Task: estimate the r²SCAN result for MgZrPd2 (Cmmm) (+3% biaxial strain in the (100) plane).
Answer: average DOS within approximately ±0.2 eV of the Fermi level 0.659 states/eV per atom, strain energy Es 12.28 meV atom⁻¹ and mean in-plane stress (negative in compression) 3.468 GPa

Task: estimate the r²SCAN result for Ni3Ir (Immm).
Answer: average DOS within approximately ±0.2 eV of the Fermi level 1.574 states/eV per atom and average vF 2.205 10⁵ m/s

Q: What does optB88-vdW give for WMg6 (Fm-3m)?
A: The average DOS within approximately ±0.2 eV of the Fermi level is 1.003 states/eV per atom, the G_VRH is 31.61 GPa, the Hill Young's modulus EH is 79.78 GPa, the elastic stiffness c11 is 81.10 GPa, the elastic stiffness c12 is 43.26 GPa and the elastic stiffness c44 is 44.58 GPa.

Q: What does PBEsol give for Ba2Fe3O5 (Immm)?
A: The average DOS within approximately ±0.2 eV of the Fermi level is 0.581 states/eV per atom, the DOS spin polarization near EF is -82.50 % and the largest on-site spin moment is 3.474 μ_B.

Q: What does PBEsol give for TiMoN2 (Pmm2)?
A: The average DOS within approximately ±0.2 eV of the Fermi level is 0.082 states/eV per atom.

Task: estimate the HSEsol+SOC result for La4Au3Ag (Pmm2).
Answer: average DOS within approximately ±0.2 eV of the Fermi level 0.542 states/eV per atom

Q: What does PBEsol give for Y2AlBN4 (P-6m2)?
A: The average DOS within approximately ±0.2 eV of the Fermi level is 0.508 states/eV per atom.

Q: What does LDA give for Hf2MnCo3 (R-3m) (-1.5% biaxial strain in the (0001) plane, other dimensions held)?
A: The average DOS within approximately ±0.2 eV of the Fermi level is 1.086 states/eV per atom, the DOS spin polarization near EF is 6.19 % and the largest on-site spin moment is 1.219 μ_B.

Task: estimate the PBEsol result for Ir7RhNi2 (P3m1) (-1.5% uniaxial strain along [0001]) (remark: doubtful: the average over energy may be far from the value at the Fermi level itself, and can even change the other way).
Answer: average DOS within approximately ±0.2 eV of the Fermi level 1.334 states/eV per atom

Task: estimate the MS0 result for ZrPd2Cu (I4/mmm).
Answer: average DOS within approximately ±0.2 eV of the Fermi level 0.370 states/eV per atom and average vF 5.371 10⁵ m/s

Task: estimate the r²SCAN result for TiPt2Al5 (I4/mmm).
Answer: average DOS within approximately ±0.2 eV of the Fermi level 0.286 states/eV per atom

Task: estimate the WC result for Fe6CdSi (R-3m) (no spin).
Answer: average DOS within approximately ±0.2 eV of the Fermi level 1.932 states/eV per atom

Q: What does LAK give for AgZn5 (P-62m)?
A: The average DOS within approximately ±0.2 eV of the Fermi level is 0.142 states/eV per atom.

Task: estimate the LDA result for HfTi3CrC5 (R3m) (-1.5% biaxial strain in the (0001) plane).
Answer: average DOS within approximately ±0.2 eV of the Fermi level 0.289 states/eV per atom

Q: What does WC give for B19 MoRh (Pmma) (+2.4% uniaxial strain along [100], other dimensions held)?
A: The average DOS within approximately ±0.2 eV of the Fermi level is 0.806 states/eV per atom and the average vF is 5.057 10⁵ m/s.

Task: estimate the r²SCAN result for tetragonal Nb4N3 (-0.75% uniaxial strain along [110]).
Answer: average DOS within approximately ±0.2 eV of the Fermi level 0.363 states/eV per atom, strain energy Es 0.896 meV atom⁻¹ and uniaxial stress (tension positive) -3.063 GPa

Task: estimate the r²SCAN result for Sn2Si2CGe3 (Cmm2) (+1.5% shear strain between [001] and [010]).
Answer: average DOS within approximately ±0.2 eV of the Fermi level 0.112 states/eV per atom, strain energy Es 0.851 meV atom⁻¹ and shear stress σs 0.854 GPa

Task: estimate the HSE06 result for BaCu2InSe3S (Cm).
Answer: average DOS within approximately ±0.2 eV of the Fermi level 0.306 states/eV per atom

Task: estimate the PBEsol result for HfCoNiSi3 (R3m) (+0.5% biaxial strain in the (0001) plane).
Answer: average DOS within approximately ±0.2 eV of the Fermi level 0.358 states/eV per atom, strain energy Es 0.522 meV atom⁻¹ and mean in-plane stress (negative in compression) 1.303 GPa

Task: estimate the r²SCAN result for VCo3B2 (P6/mmm).
Answer: average DOS within approximately ±0.2 eV of the Fermi level 0.712 states/eV per atom

Q: What does MS0 give for Co2Ni3 (C2/m)?
A: The average DOS within approximately ±0.2 eV of the Fermi level is 0.690 states/eV per atom, the DOS spin polarization near EF is -58.27 % and the largest on-site spin moment is 1.901 μ_B.

Q: What does LDA give for WSiSe (P4/nmm)?
A: The average DOS within approximately ±0.2 eV of the Fermi level is 0.389 states/eV per atom.

Task: estimate the r²SCAN result for PtPd5 (P-62m) (on the lattice of PtAg5).
Answer: average DOS within approximately ±0.2 eV of the Fermi level 2.640 states/eV per atom

Task: estimate the vdW-DF2 result for IrIn2 (Fm-3m).
Answer: average DOS within approximately ±0.2 eV of the Fermi level 0.549 states/eV per atom, average vF 7.430 10⁵ m/s, G_VRH 21.28 GPa, Hill Young's modulus EH 58.42 GPa, elastic stiffness c11 105.7 GPa and elastic stiffness c12 61.73 GPa

Q: What does r²SCAN give for Sr2Fe2OSe2F2 (I4/mmm) (no spin)?
A: The average DOS within approximately ±0.2 eV of the Fermi level is 0.929 states/eV per atom and the energy difference E − E(FM start) is 1543 meV per Fe atom.

Q: What does LDA give for FeTlAl (I4mm)?
A: The average DOS within approximately ±0.2 eV of the Fermi level is 0.722 states/eV per atom, the average vF is 1.952 10⁵ m/s and the largest on-site spin moment is 0.000 μ_B.

Task: estimate the r²SCAN result for Cu4AgAl (C2/m).
Answer: average DOS within approximately ±0.2 eV of the Fermi level 0.288 states/eV per atom, G_VRH 39.14 GPa, Hill Young's modulus EH 107.5 GPa, ν (Hill average) 0.373, polycrystalline longitudinal elastic wave velocity vl 4.817 km/s and shear sound speed (polycrystalline) 2.165 km/s

Q: What does SCAN+rVV10 give for CrV2MoN4 (P-3m1) (+1% biaxial strain in the (0001) plane)?
A: The average DOS within approximately ±0.2 eV of the Fermi level is 0.352 states/eV per atom, the strain energy Es is 4.097 meV atom⁻¹ and the mean in-plane stress (negative in compression) is 7.408 GPa.

Q: What does PBEsol give for Ba2GaSe (Cmcm) (+1.5% shear strain between [100] and [001])?
A: The average DOS within approximately ±0.2 eV of the Fermi level is 0.746 states/eV per atom, the strain energy Es is 0.655 meV atom⁻¹ and the shear stress σs is 0.424 GPa.

Task: estimate the r²SCAN result for L10 TiAl (-0.5% uniaxial strain along [001]).
Answer: average DOS within approximately ±0.2 eV of the Fermi level 0.793 states/eV per atom, average vF 4.086 10⁵ m/s, strain energy Es 0.165 meV atom⁻¹ and uniaxial stress (tension positive) -0.738 GPa

Q: What does HSE06 give for Cu2Ni (P-3m1)?
A: The average DOS within approximately ±0.2 eV of the Fermi level is 0.394 states/eV per atom and the average vF is 7.063 10⁵ m/s.

Q: What does r²SCAN give for BaMg2Au2 (I4/mmm) (+1.5% uniaxial strain along [001], other dimensions held)?
A: The average DOS within approximately ±0.2 eV of the Fermi level is 0.434 states/eV per atom, the strain energy Es is 0.936 meV atom⁻¹ and the uniaxial stress (tension positive) is 0.954 GPa.